Relaxed structures from a DFT study of interstitial V at the 90° Shockley partial in Si (Fd-3m)

They can include metastable forms and reference structures, such as a clean host or a free molecule. Learned potentials proposed many of the starting structures, and made any amorphous part.

The defect in the dipole's cell (Si576V, charge +2, net moment 3 μB), relaxed in r2SCAN:
577
Lattice="18.8433 -18.9121 -0.0004 21.0148 18.9121 -0.0003 0 0 15.3992" pbc="T T T"
Si 23.083 -12.992 0.045
Si 18.674 -12.202 0.042
Si 25.255 -12.158 0.035
Si 11.934 -9.844 0.033
Si 14.173 -9.045 0.001
Si 9.708 -5.783 0.048
Si 30.724 5.802 0.043
Si 28.499 9.865 0.031
Si 15.169 12.169 0.034
Si 21.753 12.214 0.042
Si 17.341 13.003 0.043
Si 23.966 13.004 0.047
Si 21.008 -16.151 0.106
Si 16.558 -15.348 0.098
Si 16.459 -12.989 0.051
Si 7.477 -6.648 0.053
Si 9.695 -3.367 0.069
Si 31.78 -2.889 0.126
Si 5.067 -2.745 0.112
Si 35.362 2.757 0.112
Si 8.646 2.899 0.128
Si 30.757 3.389 0.069
Si 4.341 3.568 0.104
Si 32.957 6.671 0.055
Si 17.244 15.355 0.102
Si 23.871 15.363 0.096
Si 19.42 16.162 0.106
Si 37.948 -0.393 0.198
Si 2.481 0.404 0.199
Si 4.739 -0.39 0.265
Si 35.691 0.402 0.263
Si 31.343 -0.61 0.529
Si 9.089 0.621 0.534
Si 29.073 -0.626 1.412
Si 11.359 0.63 1.422
Si 15.736 -0.397 1.685
Si 22.402 -0.394 1.741
Si 17.999 0.391 1.744
Si 24.671 0.383 1.693
Si 27.323 3.447 1.741
Si 26.369 -5.928 1.838
Si 26.433 -3.59 1.796
Si 13.146 -3.472 1.823
Si 19.894 -3.545 1.821
Si 28.648 -2.905 1.783
Si 15.446 -2.743 1.815
Si 22.132 -2.745 1.81
Si 18.272 2.74 1.809
Si 24.959 2.734 1.785
Si 11.774 2.911 1.782
Si 13.988 3.598 1.798
Si 20.506 3.558 1.803
Si 14.05 5.936 1.838
Si 15.296 -9.837 1.931
Si 21.947 -9.845 1.916
Si 28.519 -9.797 1.861
Si 17.528 -9.055 1.918
Si 24.143 -9.039 1.904
Si 30.738 -6.787 1.856
Si 17.558 -6.692 1.874
Si 24.163 -6.696 1.861
Si 13.087 -5.852 1.879
Si 19.791 -5.904 1.864
Si 20.62 5.914 1.863
Si 27.36 5.883 1.853
Si 16.255 6.706 1.86
Si 22.855 6.703 1.852
Si 9.685 6.799 1.857
Si 16.278 9.049 1.903
Si 22.891 9.069 1.919
Si 11.902 9.809 1.861
Si 18.472 9.857 1.914
Si 25.117 9.862 1.91
Si 17.697 -16.142 2.03
Si 19.894 -15.349 2.023
Si 13.098 -13.015 1.983
Si 19.787 -12.993 1.973
Si 15.325 -12.207 1.97
Si 21.985 -12.199 1.964
Si 10.823 -9.02 1.961
Si 10.828 -6.615 1.961
Si 32.917 -5.982 1.964
Si 6.32 -5.88 1.982
Si 32.861 -3.651 2.038
Si 6.245 -3.508 2.024
Si 34.989 -2.76 2.038
Si 8.466 -2.645 2.031
Si 31.967 2.653 2.033
Si 5.438 2.77 2.04
Si 34.188 3.526 2.026
Si 7.567 3.661 2.041
Si 7.507 5.993 1.967
Si 29.622 6.639 1.969
Si 29.615 9.045 1.956
Si 18.44 12.211 1.962
Si 25.106 12.234 1.968
Si 20.637 13.005 1.972
Si 20.535 15.361 2.023
Si 22.731 16.154 2.029
Si 1.411 -0.398 2.118
Si 39.018 0.41 2.117
Si 34.627 -0.413 2.212
Si 5.805 0.423 2.214
Si 8.085 -0.308 2.394
Si 32.346 0.317 2.391
Si 12.371 -0.302 3.417
Si 28.041 0.293 3.402
Si 25.754 -0.414 3.583
Si 14.665 0.406 3.587
Si 29.654 -3.749 3.732
Si 16.545 -3.542 3.747
Si 23.197 -3.536 3.738
Si 18.807 -2.76 3.743
Si 25.422 -2.755 3.714
Si 12.025 -2.644 3.74
Si 19.062 -0.41 3.678
Si 21.322 0.377 3.676
Si 28.423 2.632 3.742
Si 14.992 2.749 3.715
Si 21.53 2.731 3.743
Si 17.214 3.542 3.738
Si 23.782 3.517 3.747
Si 10.772 3.759 3.733
Si 18.639 -9.842 3.848
Si 25.225 -9.825 3.834
Si 20.854 -9.05 3.836
Si 27.421 -9.05 3.788
Si 14.197 -6.666 3.809
Si 20.883 -6.692 3.793
Si 27.425 -6.729 3.768
Si 29.644 -6.054 3.769
Si 16.452 -5.904 3.794
Si 23.098 -5.892 3.782
V 26.16 4.296 3.768
Si 17.318 5.898 3.781
Si 23.942 5.928 3.793
Si 10.778 6.064 3.77
Si 12.996 6.741 3.768
Si 19.531 6.706 3.792
Si 26.232 6.78 3.808
Si 13 9.061 3.788
Si 19.564 9.063 3.835
Si 15.196 9.836 3.833
Si 21.778 9.856 3.846
Si 16.561 -15.347 3.947
Si 16.459 -12.988 3.901
Si 23.083 -12.992 3.895
Si 18.674 -12.201 3.892
Si 25.255 -12.158 3.885
Si 11.935 -9.843 3.885
Si 14.174 -9.045 3.852
Si 7.478 -6.638 3.905
Si 9.711 -5.78 3.899
Si 9.696 -3.365 3.92
Si 30.748 3.396 3.923
Si 30.739 5.803 3.899
Si 32.968 6.672 3.904
Si 26.256 9.147 3.851
Si 28.519 9.875 3.885
Si 15.169 12.17 3.884
Si 21.752 12.217 3.891
Si 17.341 13.003 3.894
Si 23.966 13.004 3.901
Si 23.871 15.364 3.947
Si 21.008 -16.151 3.956
Si 31.78 -2.89 3.976
Si 5.067 -2.745 3.962
Si 37.949 -0.393 4.048
Si 2.482 0.404 4.049
Si 35.365 2.757 3.962
Si 8.646 2.898 3.978
Si 4.34 3.568 3.954
Si 17.244 15.355 3.953
Si 19.42 16.162 3.956
Si 4.739 -0.39 4.115
Si 35.691 0.402 4.114
Si 31.344 -0.61 4.38
Si 9.089 0.621 4.384
Si 29.073 -0.617 5.262
Si 11.359 0.63 5.272
Si 15.737 -0.397 5.537
Si 24.67 0.384 5.522
Si 26.433 -3.588 5.649
Si 28.647 -2.9 5.628
Si 22.403 -0.394 5.599
Si 18 0.391 5.6
Si 11.774 2.912 5.632
Si 13.988 3.598 5.648
Si 28.519 -9.797 5.711
Si 30.738 -6.787 5.706
Si 17.558 -6.692 5.724
Si 24.164 -6.695 5.712
Si 13.086 -5.853 5.73
Si 19.792 -5.904 5.714
Si 26.37 -5.927 5.689
Si 13.146 -3.472 5.673
Si 19.895 -3.545 5.673
Si 15.447 -2.743 5.666
Si 22.132 -2.745 5.66
Si 18.272 2.741 5.66
Si 24.965 2.727 5.698
Si 20.506 3.558 5.69
Si 14.05 5.936 5.688
Si 20.622 5.915 5.711
Si 27.351 5.881 5.748
Si 16.255 6.706 5.711
Si 22.857 6.706 5.744
Si 9.685 6.799 5.707
Si 11.902 9.809 5.711
Si 13.099 -13.014 5.837
Si 19.788 -12.993 5.823
Si 15.325 -12.206 5.821
Si 21.985 -12.198 5.814
Si 15.297 -9.836 5.782
Si 21.947 -9.844 5.766
Si 17.529 -9.054 5.768
Si 10.822 -9.021 5.812
Si 24.143 -9.039 5.754
Si 10.828 -6.615 5.813
Si 32.917 -5.982 5.815
Si 6.32 -5.879 5.838
Si 27.328 3.435 5.766
Si 7.507 5.993 5.817
Si 29.619 6.634 5.805
Si 16.278 9.049 5.753
Si 29.613 9.043 5.816
Si 22.891 9.072 5.765
Si 18.473 9.857 5.766
Si 25.118 9.863 5.8
Si 18.44 12.211 5.812
Si 25.106 12.235 5.822
Si 20.637 13.006 5.823
Si 17.698 -16.142 5.88
Si 19.894 -15.348 5.873
Si 32.861 -3.65 5.889
Si 6.245 -3.507 5.874
Si 34.99 -2.76 5.888
Si 8.467 -2.645 5.881
Si 31.971 2.653 5.884
Si 5.438 2.77 5.889
Si 34.19 3.527 5.872
Si 7.567 3.662 5.891
Si 20.535 15.361 5.873
Si 22.731 16.154 5.88
Si 1.412 -0.398 5.968
Si 39.018 0.411 5.967
Si 34.627 -0.413 6.062
Si 5.806 0.423 6.064
Si 8.086 -0.308 6.244
Si 32.346 0.317 6.242
Si 12.371 -0.303 7.267
Si 28.048 0.296 7.258
Si 25.749 -0.394 7.437
Si 14.665 0.406 7.438
Si 19.076 -0.403 7.53
Si 21.333 0.403 7.531
Si 27.422 -9.049 7.638
Si 20.884 -6.691 7.644
Si 27.425 -6.728 7.618
Si 29.644 -6.051 7.617
Si 16.453 -5.902 7.644
Si 23.098 -5.889 7.631
Si 29.653 -3.745 7.58
Si 16.549 -3.54 7.597
Si 23.199 -3.533 7.59
Si 18.811 -2.754 7.594
Si 25.42 -2.74 7.562
Si 12.025 -2.644 7.59
Si 14.993 2.749 7.564
Si 21.602 2.753 7.597
Si 17.215 3.541 7.591
Si 23.858 3.562 7.613
Si 10.773 3.76 7.583
Si 17.321 5.897 7.629
Si 10.778 6.065 7.62
Si 12.997 6.742 7.618
Si 19.534 6.705 7.645
Si 13 9.061 7.638
Si 23.083 -12.991 7.745
Si 18.674 -12.201 7.742
Si 25.256 -12.158 7.735
Si 11.934 -9.844 7.737
Si 18.639 -9.842 7.698
Si 25.225 -9.824 7.684
Si 14.174 -9.045 7.702
Si 20.854 -9.049 7.686
Si 14.198 -6.665 7.659
Si 28.451 2.622 7.663
Si 23.963 5.918 7.657
Si 26.211 6.682 7.67
Si 19.567 9.062 7.685
Si 26.261 9.066 7.704
Si 15.196 9.836 7.683
Si 21.781 9.854 7.7
Si 28.498 9.865 7.739
Si 15.169 12.17 7.734
Si 21.753 12.215 7.74
Si 17.341 13.003 7.744
Si 21.008 -16.151 7.806
Si 16.559 -15.347 7.796
Si 16.459 -12.988 7.752
Si 7.477 -6.648 7.756
Si 9.708 -5.783 7.75
Si 9.695 -3.367 7.77
Si 31.78 -2.887 7.826
Si 5.068 -2.745 7.813
Si 35.363 2.757 7.812
Si 8.647 2.899 7.828
Si 30.766 3.39 7.779
Si 4.341 3.569 7.804
Si 30.725 5.802 7.755
Si 32.958 6.671 7.753
Si 23.967 13.004 7.754
Si 17.245 15.355 7.803
Si 23.871 15.364 7.797
Si 19.42 16.163 7.806
Si 37.949 -0.392 7.898
Si 2.482 0.404 7.899
Si 4.739 -0.389 7.965
Si 35.691 0.402 7.964
Si 31.338 -0.608 8.231
Si 9.09 0.621 8.235
Si 29.068 -0.622 9.121
Si 11.359 0.63 9.122
Si 15.74 -0.396 9.386
Si 22.41 -0.391 9.448
Si 18.003 0.394 9.448
Si 24.671 0.403 9.387
Si 26.368 -5.923 9.537
Si 26.43 -3.583 9.497
Si 13.147 -3.471 9.523
Si 19.897 -3.543 9.522
Si 28.646 -2.903 9.48
Si 15.448 -2.741 9.516
Si 22.133 -2.739 9.511
Si 18.282 2.743 9.509
Si 24.972 2.745 9.52
Si 11.775 2.912 9.482
Si 27.267 3.49 9.541
Si 13.99 3.598 9.498
Si 20.517 3.553 9.525
Si 14.052 5.936 9.537
Si 15.297 -9.836 9.631
Si 21.947 -9.844 9.616
Si 28.519 -9.795 9.561
Si 17.528 -9.054 9.618
Si 24.143 -9.038 9.604
Si 30.738 -6.785 9.554
Si 17.559 -6.692 9.574
Si 24.164 -6.694 9.561
Si 13.087 -5.851 9.579
Si 19.792 -5.902 9.564
Si 20.624 5.911 9.563
Si 27.347 5.868 9.582
Si 16.257 6.706 9.56
Si 22.853 6.709 9.582
Si 9.685 6.8 9.557
Si 16.279 9.049 9.603
Si 22.896 9.07 9.618
Si 11.902 9.81 9.56
Si 18.474 9.857 9.616
Si 25.127 9.852 9.633
Si 17.697 -16.142 9.729
Si 19.894 -15.348 9.723
Si 13.096 -13.014 9.686
Si 19.787 -12.993 9.673
Si 15.322 -12.206 9.67
Si 21.985 -12.198 9.664
Si 10.819 -9.019 9.662
Si 10.829 -6.615 9.663
Si 32.917 -5.981 9.664
Si 6.319 -5.882 9.686
Si 32.86 -3.65 9.738
Si 6.246 -3.509 9.724
Si 34.99 -2.76 9.737
Si 8.466 -2.645 9.731
Si 31.977 2.656 9.743
Si 5.438 2.77 9.74
Si 34.193 3.527 9.725
Si 7.567 3.662 9.741
Si 7.507 5.994 9.666
Si 29.602 6.638 9.664
Si 29.615 9.041 9.663
Si 18.441 12.21 9.662
Si 25.108 12.223 9.67
Si 20.638 13.005 9.672
Si 20.535 15.361 9.722
Si 22.732 16.154 9.73
Si 1.412 -0.398 9.818
Si 39.018 0.41 9.817
Si 34.626 -0.414 9.912
Si 5.806 0.424 9.914
Si 8.086 -0.308 10.094
Si 32.345 0.318 10.091
Si 12.372 -0.302 11.116
Si 28.046 0.311 11.113
Si 25.753 -0.399 11.284
Si 14.666 0.406 11.286
Si 29.653 -3.748 11.43
Si 16.549 -3.539 11.446
Si 23.2 -3.532 11.438
Si 18.811 -2.753 11.443
Si 25.421 -2.741 11.414
Si 12.025 -2.644 11.44
Si 19.078 -0.402 11.378
Si 21.333 0.407 11.377
Si 28.41 2.649 11.441
Si 14.996 2.749 11.414
Si 21.605 2.757 11.442
Si 17.218 3.541 11.438
Si 23.863 3.553 11.445
Si 10.773 3.76 11.432
Si 18.639 -9.842 11.548
Si 25.225 -9.824 11.534
Si 20.854 -9.049 11.536
Si 27.421 -9.046 11.488
Si 14.198 -6.665 11.508
Si 20.883 -6.691 11.493
Si 27.424 -6.725 11.467
Si 29.644 -6.053 11.468
Si 16.453 -5.902 11.494
Si 23.098 -5.889 11.481
Si 17.32 5.897 11.48
Si 23.97 5.913 11.492
Si 10.779 6.065 11.47
Si 12.998 6.742 11.467
Si 19.532 6.703 11.491
Si 26.221 6.684 11.507
Si 13 9.062 11.487
Si 19.568 9.061 11.535
Si 26.259 9.063 11.55
Si 15.197 9.836 11.533
Si 21.781 9.857 11.546
Si 16.561 -15.347 11.647
Si 16.457 -12.988 11.601
Si 23.083 -12.991 11.595
Si 18.673 -12.201 11.592
Si 25.256 -12.157 11.585
Si 11.933 -9.845 11.585
Si 14.172 -9.045 11.551
Si 7.477 -6.649 11.604
Si 9.708 -5.782 11.599
Si 9.696 -3.367 11.619
Si 30.736 3.385 11.62
Si 30.725 5.799 11.599
Si 32.955 6.669 11.604
Si 28.496 9.865 11.584
Si 15.169 12.169 11.584
Si 21.753 12.216 11.591
Si 17.342 13.002 11.593
Si 23.969 13 11.601
Si 23.872 15.36 11.647
Si 21.007 -16.151 11.656
Si 31.779 -2.889 11.676
Si 5.068 -2.746 11.662
Si 37.948 -0.394 11.748
Si 2.482 0.404 11.749
Si 35.367 2.757 11.662
Si 8.647 2.899 11.678
Si 4.34 3.569 11.654
Si 17.244 15.354 11.652
Si 19.42 16.161 11.655
Si 4.739 -0.39 11.815
Si 35.691 0.402 11.813
Si 31.341 -0.61 12.08
Si 9.089 0.621 12.084
Si 29.069 -0.628 12.959
Si 11.359 0.63 12.971
Si 15.74 -0.396 13.235
Si 24.669 0.401 13.23
Si 26.431 -3.584 13.347
Si 28.647 -2.905 13.33
Si 22.409 -0.391 13.293
Si 18.002 0.394 13.295
Si 11.775 2.912 13.331
Si 13.989 3.598 13.347
Si 28.519 -9.796 13.41
Si 30.738 -6.786 13.405
Si 17.558 -6.692 13.423
Si 24.163 -6.694 13.411
Si 13.086 -5.851 13.429
Si 19.791 -5.903 13.413
Si 26.368 -5.923 13.389
Si 13.147 -3.471 13.372
Si 19.897 -3.544 13.371
Si 15.448 -2.741 13.365
Si 22.133 -2.74 13.359
Si 18.281 2.742 13.359
Si 24.972 2.744 13.358
Si 27.266 3.489 13.357
Si 20.517 3.552 13.367
Si 14.051 5.936 13.388
Si 20.624 5.91 13.41
Si 27.347 5.867 13.422
Si 16.256 6.705 13.41
Si 22.853 6.709 13.412
Si 9.685 6.8 13.406
Si 11.902 9.81 13.41
Si 13.095 -13.014 13.534
Si 19.787 -12.993 13.523
Si 15.322 -12.207 13.521
Si 21.985 -12.198 13.513
Si 15.296 -9.837 13.48
Si 21.947 -9.844 13.466
Si 17.528 -9.054 13.467
Si 10.819 -9.019 13.51
Si 24.143 -9.038 13.454
Si 10.829 -6.615 13.511
Si 32.917 -5.982 13.514
Si 6.319 -5.882 13.533
Si 7.507 5.993 13.516
Si 29.601 6.637 13.508
Si 16.279 9.049 13.453
Si 29.615 9.041 13.508
Si 22.896 9.07 13.464
Si 18.474 9.856 13.464
Si 25.127 9.851 13.476
Si 18.44 12.21 13.512
Si 25.108 12.223 13.52
Si 20.638 13.004 13.522
Si 17.697 -16.142 13.58
Si 19.894 -15.348 13.573
Si 32.86 -3.651 13.588
Si 6.246 -3.509 13.573
Si 34.989 -2.759 13.587
Si 8.466 -2.646 13.58
Si 31.972 2.656 13.575
Si 5.438 2.77 13.589
Si 34.19 3.527 13.573
Si 7.567 3.662 13.59
Si 20.535 15.36 13.573
Si 22.732 16.154 13.578
Si 1.411 -0.398 13.667
Si 39.018 0.41 13.666
Si 34.626 -0.413 13.761
Si 5.805 0.423 13.763
Si 8.086 -0.309 13.944
Si 32.346 0.32 13.939
Si 12.371 -0.303 14.966
Si 28.045 0.285 14.956
Si 25.745 -0.398 15.129
Si 14.665 0.406 15.135
Si 19.075 -0.403 15.226
Si 21.331 0.403 15.222
Si 28.446 2.625 15.225
Si 27.421 -9.05 15.337
Si 20.883 -6.692 15.343
Si 27.425 -6.73 15.317
Si 29.644 -6.053 15.319
Si 16.453 -5.902 15.343
Si 23.097 -5.891 15.331
Si 29.653 -3.748 15.281
Si 16.548 -3.54 15.296
Si 23.198 -3.534 15.287
Si 18.81 -2.754 15.292
Si 25.419 -2.743 15.266
Si 12.024 -2.645 15.289
Si 14.993 2.749 15.264
Si 21.601 2.753 15.286
Si 17.215 3.541 15.285
Si 23.857 3.562 15.278
Si 10.772 3.76 15.282
Si 17.32 5.897 15.331
Si 23.963 5.918 15.327
Si 10.778 6.065 15.319
Si 12.996 6.741 15.317
Si 19.533 6.704 15.338
Si 26.211 6.681 15.342
Si 13 9.061 15.337
Si 18.639 -9.842 15.397
Si 25.225 -9.825 15.384
Si 20.854 -9.05 15.386
Si 14.198 -6.665 15.358
Si 19.566 9.061 15.384
Si 26.261 9.065 15.396
Si 15.196 9.836 15.382
Si 21.78 9.853 15.393
